At the PBEsol level, a neutral Al-on-Ga antisite in a sheet of GaAlSe3 (60-atom cell, from the pure elements) shows a formation enthalpy of -0.62 eV. At the AM05+U level, Pb₂Ti₄O₉ClF (space group Cm) shows an atomic volume of 13.9 Å³ per atom. According to PBEsol+D3(BJ), Bi₄SO₃Te₂ (space group C222) (remark: doubtful: it includes the strain energy of another functional's geometry) has an energy of mixing ΔE_mix (reference states: Bi₂O₂Te and Bi₂S₂Te, both in space group I4/mmm) of 93.86 meV/atom. At the PBEsol level, Ga₂GeO₅ (space group C2/c) shows an atomic volume of 11.1 Å³ per atom. According to r2SCAN+rVV10, CdPb3S4 (space group Pm-3m) has a D(E) averaged from about 0.4 eV below to about 0.4 eV above E_F of 0.087 states/eV per atom. According to HISS, the (100) surface of MnBiS2Br (space group C2/m) (18.7 Å film) (remark: not the ground state) has an electron affinity of 3.74 eV. According to r2SCAN+rVV10, the (010) surface of V9Cu (space group Cmmm) (5.9 Å film) has a D(E) averaged from about 0.2 eV below to about 0.2 eV above E_F of 1.245 states/eV per atom. According to r2SCAN50, weberite-type Ag₂CoAlF₇ has a computed largest spacing between adjacent energy levels near the Fermi level of 7.488 eV, a computed occupied-unoccupied gap of 7.488 eV and a maximum site-projected spin moment of 2.790 Bohr magnetons. At the r²SCAN level, the (100) surface of CaRuAsF (space group P4/nmm) (8.1 Å film) shows a work function Φ of 3.79 eV. According to vdW-DF, In substituting for Sn in Zn2SnSe4 (space group I-4) (1 in 5) has a computed largest spacing between adjacent energy levels near the Fermi level of 0.988 eV and a computed occupied-unoccupied gap of 0.000 eV. According to r²SCAN, the (101) surface of Pt2Ni3Al5 (space group P4/mmm) (8.7 Å film) has a γ_surf of 2.17 J/m2. According to HSE12s, In₃Ga₃N₅As (space group Cm) has a D(E) averaged from about 0.4 eV below to about 0.4 eV above E_F of 0.055 states/eV per atom.